Simulation summary

GGA-PBE predicts that a 2D sheet of SiSeS has a ΔEf of -0.55 eV atom⁻¹.
GGA-PBE predicts that GaInO₃ (space group Cm) (remark: doubtful: it includes the strain energy of another functional's geometry) has a ΔEf of -1.57 eV atom⁻¹.
r2SCAN+rVV10 predicts that Zn₂MgTe₃ (space group P3m1) has a ΔEf of -0.68 eV atom⁻¹.
r²SCAN gives Ga₄Al₂In₂As₅N₃ (space group Pm) a ΔEf of -0.32 eV atom⁻¹.
GGA-PBE gives fluorite-type CoSi₂ (remark: doubtful: it includes the strain energy of another functional's geometry) a ΔEf of -0.42 eV atom⁻¹. Measurements on CoSi2 (Fm-3m) find a formation enthalpy of -24.6 kcal/mol, or -0.356 eV/atom (298 K).
PET-MAD-S 1.6 (machine-learned potential) predicts that GaAl₅In₂As₅N₃ (space group Pm) has a ΔEf of -0.49 eV atom⁻¹.
rev-vdW-DF2 gives Mo2SeTe3 (space group P-3m1) a ΔEf of -0.34 eV atom⁻¹.
PET-OMat-S (machine-learned potential) gives Cu₂Ru₂ZrY (space group P3m1) a ΔEf of -0.25 eV atom⁻¹.
GGA-PBE predicts that 1T-HfS2 (space group P-3m1) (remark: doubtful: it includes the strain energy of another functional's geometry) has a ΔEf of -1.64 eV atom⁻¹.
GGA-PBE gives PbYPSe (space group P4/mmm) a ΔEf of -1.00 eV atom⁻¹.
GGA-PBEsol gives Hf₄N₃ (space group I4/mmm) a ΔEf of -1.71 eV atom⁻¹.
rev-vdW-DF2 gives Pb₃SnO₄ (space group I4mm) a ΔEf of -1.31 eV atom⁻¹.